DFT results

Crystal	Method	Result
silyl-transfer reaction MoBr4 + SiH4 → Mo(SiH3)Br3 + HBr in the gas phase	ωB97X-D3(BJ)	standard entropy of activation at 298 K (p° = 1 bar) on the triplet surface with respect to infinitely separated reactants -128.5 J/(mol K); change in zero-point energy on going from the free reactants to the triplet transition state -3.1 kJ mol⁻¹
gas-phase conversion of Ga(C2H5)3 to Ga(C2H5)2I via protonolysis by HI with release of C2H6	ωB97X-D3(BJ)	Δ‡S at 298 K and 1 bar (singlet PES, referenced to separated reactants) -151.7 J/(mol K); ZPVE term in the enthalpy barrier for the singlet channel with respect to infinitely separated reactants 4.0 kJ mol⁻¹
the gas-phase oxidative addition Ir(MeCp) + NH3 → IrH(MeCp)(NH2)	ωB97X-D3(BJ)	standard entropy of activation at 298 K (p° = 1 bar) on the triplet surface with respect to infinitely separated reactants -150.0 J/(mol K); change in zero-point energy on going from the free reactants to the triplet transition state -3.6 kJ mol⁻¹
silyl-transfer reaction SiH2I2 + SiH4 → SiH3SiHI2 + H2 in the gas phase	ωB97X-D3(BJ)	Δ‡S at 298 K and 1 bar (singlet PES, referenced to separated reactants) -134.6 J/(mol K); ZPVE term in the enthalpy barrier for the singlet channel with respect to infinitely separated reactants 1.0 kJ mol⁻¹